DFT results

* bare Co(0001), surface Co atom (bonded to 9 Co, and to Ga of the adsorbate; 0.2 Å above the adsorbate-free surface's top heavy atom; one of 3 alike) beside intact adsorbed GaEt3, coverage 1.19 per nm²: r²SCAN+rVV10 (remark: at best metastable, as a reacted form is lower) shortest bond length Co-Co 2.46 Å, longest bond length Co-Co 2.54 Å, bond length Co-Ga (to the adsorbate) 2.56 Å